First-principles data

brucite MgH2O2 (P-3m1); HSE06@PBE; calculated lowest direct band-gap energy E_dir 6.265 eV
ZrV (Pm-3m); DFT-PBEsol (remark: doubtful: it includes the strain energy of another functional's geometry); ΔH_mix from the Im-3m end members V and Zr 177.1 meV per atom
monoclinic AlGa2In2P5 (Cm); PBE+D3; harmonic mean of the directional hole effective masses 0.217 m₀
monoclinic HZO (Pc), neutral oxygen vacancy defect (site 1 of 4), 24-atom cell; mBJ (remark: doubtful); calculated widest band gap in the vicinity of the Fermi level 2.303 eV
CaMg7Si4 (P-43m), Bi substituting for Mg (site 1 of 3), 1 in 14; DFT-PBEsol (remark: doubtful: it includes the strain energy of another functional's geometry); substitution energy E_sub 1.25 eV
monoclinic MoSnS2Se2 (Cm); PBE+D3(BJ); cell parameter a 11.84 Å; unit cell dimension b 3.331 Å; cell length c 6.509 Å; D_calc 5.768 g/cm³; mean nearest-neighbour (NN) spacing 2.495 Å; β (conventional cell) 101.7 deg
tetragonal Sn2GeSi5 (P-42m), neutral silicon interstitial, 32-atom cell, from the pure elements; DFT-PBEsol; E_form 2.89 eV
GaAl5Sb6 (Pm); DFT-PBEsol; calculated bandgap energy 0.81 eV